First-principles data

crystal, symmetry, functional, remark, GH [GPa], polycrystalline Young's modulus (Hill) [GPa], C11 [GPa], C12 [GPa], C13 [GPa], C33 [GPa]
BaIrGeO6, P312, GGA-PBEsol, not the ground state; doubtful, 37.43, 99.80, 204.1, 108.5, 57.00, 111.2